Computed values

1. Nb4PdAg (Cmmm): r2SCAN meta-GGA (remark: without LO-TO splitting) highest zone-center phonon frequency 249 cm⁻¹
2. AgAlHg2Te4 (I-42m): GW (G0W0@r2SCAN) calculated smallest direct gap 0.916 eV